Relaxed structures from a DFT study of N on O's site next to Y on Ge's site in GeO2 (P3121)

They can include metastable forms, forms that only their symmetry keeps from distorting, and reference structures, such as a clean host or a free molecule. Many lattices were held, and may come from another functional. Learned potentials proposed many of the starting structures, and made any amorphous part.

A supercell with the defect (41 Ge, 1 N, 83 O and 1 Y atoms, net moment 2 μB), relaxed in HSE06:
126
Lattice="-2.4936 4.3191 -11.3491 12.4682 -4.3191 0 -9.9746 -8.6383 0" pbc="T T T"
Ge -3.669 -6.336 -11.325
Ge 1.369 -6.175 -11.343
Ge 3.871 -1.954 -11.307
O -1.764 -0.339 -10.885
O -4.239 -4.78 -10.809
O -9.24 -4.723 -10.833
O 0.804 -4.622 -10.848
O -6.744 -0.412 -10.826
O 3.258 -0.412 -10.786
O 8.124 -0.42 -10.811
O -3.957 -7.463 -10.028
O 3.662 -3.079 -9.995
O -6.21 -2.995 -9.996
O -1.25 -2.895 -9.981
O -3.786 1.338 -9.978
O 1.2 1.318 -9.972
O 1.294 -7.254 -9.911
Ge -0.29 -4.264 -9.501
Ge 4.715 -4.349 -9.454
Ge 6.962 -0.188 -9.488
Ge -2.733 0.049 -9.49
Ge -5.212 -4.306 -9.448
Ge -10.065 -4.227 -9.403
Ge 2.231 0.015 -9.446
O -1.213 -5.634 -9.117
O 5.966 -1.565 -9.084
O 3.709 -5.665 -8.921
O -6.279 -5.569 -8.912
O -3.723 -1.262 -8.936
O 1.208 -1.288 -8.944
O -11.309 -5.302 -8.768
Y -0.447 -7.35 -8.217
O -1.699 0.539 -8.176
O -8.999 -3.896 -8.083
O -4.199 -3.882 -8.095
O 0.719 -3.888 -8.113
O 3.181 0.457 -8.057
O -2.123 -8.59 -8.049
O 5.66 -4.003 -8.029
Ge -6.161 -6.647 -7.552
Ge 1.358 -2.373 -7.586
Ge 6.282 -2.435 -7.59
Ge -3.569 -2.348 -7.582
Ge 3.983 -6.646 -7.498
Ge -1.171 2.061 -7.55
O -6.813 -2.557 -7.077
O -1.924 -2.588 -7.081
O 3.003 -2.598 -7.072
O -4.531 -6.917 -7.038
O 7.912 -2.712 -7.04
O 0.47 1.828 -7.046
O 1.043 -7.114 -6.844
N -1.893 -6.329 -6.372
O 0.401 -10.332 -6.197
O -6.996 -6 -6.166
O -4.364 -1.71 -6.167
O 0.545 -1.699 -6.194
O 5.479 -1.718 -6.217
O 3.317 -5.948 -6.04
Ge -3.633 -6.327 -5.675
Ge 6.454 -6.242 -5.664
Ge -1.093 -1.957 -5.684
Ge 3.845 -1.97 -5.682
Ge 8.741 -1.997 -5.685
Ge -8.634 -6.235 -5.648
Ge 1.659 -6.254 -5.525
O -1.731 -0.43 -5.155
O -1.807 -9.09 -5.139
O 3.225 -9.032 -5.088
O -4.168 -4.758 -5.145
O 0.898 -4.726 -5.132
O 5.876 -4.706 -5.098
O 3.236 -0.436 -5.139
O -1.225 -3.073 -4.353
O -3.793 -7.357 -4.279
O -8.773 -7.346 -4.312
O 3.73 -3.064 -4.33
O -6.2 -3.028 -4.326
O 8.692 -3.045 -4.296
O 1.427 -7.195 -4.064
Ge -2.774 -8.666 -3.757
Ge -5.198 -4.339 -3.795
Ge -0.161 -4.336 -3.808
Ge 4.776 -4.346 -3.797
Ge 9.732 -4.339 -3.792
Ge 2.229 -0.008 -3.788
Ge 2.304 -8.631 -3.663
O -1.198 -5.665 -3.352
O 3.776 -5.669 -3.284
O -6.242 -5.63 -3.278
O 8.706 -5.64 -3.269
O 1.196 -1.301 -3.257
O 1.242 -9.921 -3.19
O 6.162 -1.317 -3.245
O -6.765 -8.219 -2.409
O -1.762 -8.224 -2.41
O -4.235 -3.927 -2.401
O 0.727 -3.894 -2.376
O 5.684 -3.914 -2.371
O 10.738 -3.927 -2.426
O 3.352 -8.279 -2.315
Ge 1.345 -11.034 -1.853
Ge -6.119 -6.691 -1.901
Ge -1.12 -6.682 -1.931
Ge 3.896 -6.685 -1.872
Ge -3.639 -2.379 -1.891
Ge 6.328 -2.385 -1.879
Ge 1.328 -2.345 -1.868
O -4.485 -6.936 -1.371
O 0.501 -6.919 -1.362
O 5.538 -6.884 -1.361
O -1.99 -2.603 -1.393
O 2.977 -2.566 -1.368
O 7.98 -2.593 -1.406
O 2.978 -11.261 -1.283
O -1.993 -5.985 -0.59
O 3.003 -5.962 -0.562
O -4.481 -10.361 -0.497
O 0.47 -10.434 -0.481
O -6.959 -6.045 -0.512
O 7.999 -6.032 -0.51
O 0.475 -1.677 -0.499
Ge -3.613 -6.254 -0.022
Ge 1.366 -6.199 -0.033
Ge -1.178 -1.926 -0.013
Ge 3.85 -1.95 0

A supercell with the defect (41 Ge, 1 N, 83 O and 1 Y atoms), relaxed in HSE06:
126
Lattice="-2.4936 4.3191 -11.3491 12.4682 -4.3191 0 -9.9746 -8.6383 0" pbc="T T T"
Ge -3.836 -6.144 -11.287
Ge -6.143 -1.921 -11.345
O -4.48 -4.585 -10.862
O -6.795 -0.372 -10.916
O 3.324 -0.372 -10.913
O -1.77 -0.421 -10.839
O 0.748 -4.837 -10.749
O 7.996 0.054 -10.742
Y -2.774 3.196 -10.726
O -8.899 -4.701 -10.541
O 1.167 -7.665 -10.151
O 1.112 1.16 -10.151
O -1.249 -3.025 -9.992
O 3.745 -2.948 -10.029
O -6.3 -2.842 -9.87
O -4.021 -7.044 -9.798
O -3.522 1.489 -9.797
Ge 2.274 0.001 -9.569
Ge 4.759 -4.251 -9.504
Ge -0.249 -4.312 -9.417
Ge -5.321 -4.195 -9.387
Ge -2.719 0.043 -9.436
Ge 7 0.252 -9.381
Ge -10.046 -4.276 -9.325
O 1.313 -1.333 -9.011
O -1.266 -5.61 -8.885
O 3.75 -5.556 -8.923
O -6.366 -5.479 -8.86
O -3.725 -1.287 -8.923
O 6.043 -1.131 -8.906
O -1.129 2.998 -8.939
O 5.785 -3.831 -8.166
O 3.195 0.504 -8.177
O -4.228 -3.875 -8.069
O 0.792 -3.89 -8.091
O -1.598 0.318 -8.084
O -1.912 -8.149 -7.987
O -9.296 -3.748 -7.891
Ge -6.137 -6.638 -7.577
Ge -3.563 -2.35 -7.561
Ge 1.423 -2.345 -7.601
Ge 6.339 -2.273 -7.627
Ge -1.162 -6.666 -7.499
Ge 3.939 -6.546 -7.507
Ge -1.082 1.871 -7.545
O 0.505 -6.988 -7.083
O 3.052 -2.59 -7.052
O 7.991 -2.487 -7.141
O 0.574 1.788 -7.054
O -4.502 -6.903 -7.044
O -6.912 -2.618 -7.037
O -1.931 -2.611 -7.035
O 0.556 -1.667 -6.252
O 3.025 -5.924 -6.166
O -4.405 -1.706 -6.172
O 5.538 -1.739 -6.173
O 10.492 -1.743 -6.234
O -6.939 -6.052 -6.141
O -1.999 -5.989 -6.134
Ge -3.649 -6.277 -5.656
Ge 1.387 -6.313 -5.73
Ge 6.432 -6.3 -5.663
Ge 3.896 -1.954 -5.662
Ge -1.058 -1.949 -5.675
Ge 8.833 -1.945 -5.727
Ge -8.58 -6.261 -5.63
O 0.644 -4.81 -5.306
O 5.698 -4.782 -5.26
O 3.313 -0.396 -5.159
O 3.269 -9.051 -5.096
O -1.662 -9.039 -5.126
O -4.266 -4.746 -5.127
O -1.644 -0.407 -5.115
O 8.634 -3.106 -4.446
O -8.742 -7.357 -4.29
O -3.769 -7.373 -4.307
O 1.266 -7.323 -4.318
O -6.211 -3.007 -4.27
O -1.185 -3.04 -4.32
O 3.753 -3.034 -4.297
Ge -0.252 -4.442 -3.869
Ge 4.732 -4.403 -3.869
Ge -2.721 -8.662 -3.793
Ge 9.703 -4.333 -3.835
Ge 2.268 -0.035 -3.813
Ge 2.258 -8.628 -3.743
Ge -5.204 -4.319 -3.723
O 1.323 -1.42 -3.436
O 6.242 -1.362 -3.363
O -1.294 -5.702 -3.293
O 3.711 -5.685 -3.297
O -3.671 -1.399 -3.32
O 1.194 -9.9 -3.242
O -6.258 -5.605 -3.205
O 0.894 -4.036 -2.605
O 5.792 -4.028 -2.538
O -1.783 -8.258 -2.382
O -6.805 -8.239 -2.385
O 3.235 -8.244 -2.351
O -4.179 -3.941 -2.376
O 10.434 -3.763 -2.376
Ge 0.785 -2.374 -2.074
Ge 6.178 -2.429 -1.993
Ge -6.144 -6.72 -1.873
Ge -1.154 -6.716 -1.877
Ge 3.88 -6.695 -1.883
Ge -3.444 -2.418 -1.914
Ge 1.145 -10.925 -1.834
O -1.802 -2.893 -1.489
O 0.493 -6.934 -1.369
O 5.53 -6.912 -1.396
N -0.787 -1.872 -1.393
O 2.747 -11.342 -1.255
O -4.524 -6.978 -1.315
O 7.697 -2.578 -1.193
O 4.851 -1.83 -1.06
O 1.863 -1.957 -0.677
O 8.107 -6.058 -0.581
O 0.262 -10.161 -0.543
O -7.072 -6.127 -0.515
O -2.015 -6.034 -0.529
O 3.002 -6.02 -0.537
Ge 6.456 -6.235 -0.077
Ge 3.762 -10.677 -0.01
Ge 1.358 -6.259 -0.009
Ge 3.502 -1.924 -0.017
